DFT results

Crystal	Space group	Case	Method	Result
MnFe2Ni9	P-3m1	-	PBE	net magnetic moment μ 1.21 Bohr magnetons per atom
Ba₂BiTaO₆	R-3	+2% uniaxial strain along [0001], other dimensions held	optB88-vdW	conduction-band effective mass 0.47 m₀